r2SCAN meta-GGA predicts that tetragonal LaCo₂B₂(100) surface (space group I4/mmm) (7.1 Å slab) has a WF of 3.87 eV.
HSE06 hybrid DFT predicts that triclinic La₃Pt₃Ge (space group P1̄) has an electronic DOS in a window of about ±0.4 eV centered on the Fermi energy of 0.599 states/eV per atom.
DFT (PBEsol) predicts that the (11-20) surface of InGa4P5 (space group R3m) (5.9 Å film) has a calculated smallest valence-to-conduction band gap at the same k-point of 0.604 eV.
r2SCAN meta-GGA predicts that a neutral V vacancy in Ta2Nb3VC3 (space group P3m1) (36-atom cell) has an average outward relaxation of the first-neighbor shell around the defect of 0.088 Å and a maximum host-atom displacement of 0.117 Å.
HSE06 hybrid DFT predicts that a neutral Hg-on-Cd antisite (next to 3 Se and 1 Te) in Cd2HgSeTe2 (space group P3m1) (36-atom cell) has a calculated largest eigenvalue gap in the neighborhood of the Fermi level of 0.444 eV and a calculated energy of the lowest unoccupied state relative to the highest occupied state of 0.444 eV.
optB88-vdW gives the (10-10) surface of Pd6Sb2P (space group P-62m) (12.0 Å film) an electronic DOS in a window of about ±0.2 eV centered on the Fermi energy of 0.459 states/eV per atom.
r2SCAN+D3(BJ)-ATM gives an As-for-Si substitution in tetragonal NbSiSe (space group P4/nmm) (1/8 substitution) a substitution energy of 0.74 eV.
HSE03 gives a (100) thin film of Pt₅Ag₆ (approximately 9 Å thick, {211} in cubic notation, with nickel replacing the outermost platinum) a calculated band-gap energy of 0.00 eV.
DFT-LDA predicts that orthorhombic CuAsSe₂ (space group Pnma) (remark: doubtful: the gap is so narrow that the bands may be inverted) has a conduction-band effective mass of 0.28 m_0.
r2SCAN meta-GGA predicts that tetragonal RhPdBi₄ (space group P4/mmm) has an electronic DOS in a window of about ±0.2 eV centered on the Fermi energy of 0.427 states/eV per atom.
DFT (PBEsol) predicts that a neutral Na vacancy defect (site 1 of 2) in rhombohedral Na₂YInI₆ (space group R3) (30-atom host supercell) (remark: doubtful: the moment doesn't fit the electron count, so bands are partly filled on this k-mesh) has a total spin magnetic moment of the cell of 0.556 μ_B and a max. atomic spin moment ms of 0.152 μ_B.
r2SCAN meta-GGA predicts that monoclinic Pb₅SSe₃Te (space group Cm) (remark: doubtful) has a hole effective mass (harmonic mean over directions) of 0.142 m_0.
HISS predicts that the (110) surface of InAu2Sb (space group P4/mmm) (11.2 Å film) has an electronic DOS in a window of about ±0.2 eV centered on the Fermi energy of 0.337 states/eV per atom.
HSE06 hybrid DFT predicts that the (100) surface of VMo (space group Pmmn) (9.2 Å film) (remark: doubtful: it includes the strain energy of another functional's geometry) has a surface energy σ of 3.31 J/m2.
optB88-vdW predicts that a (0001) film of Sc6Sn2O (about 10 Å thick (on the ordered crystal's own axes), with Ga for the outermost Sc) has an electronic DOS in a window of about ±0.2 eV centered on the Fermi energy of 0.678 states/eV per atom.
DFT (PBEsol) predicts that a neutral C vacancy in CrMn2C (space group Cmcm) (24-atom cell, from the pure elements) has a formation energy of 1.01 eV.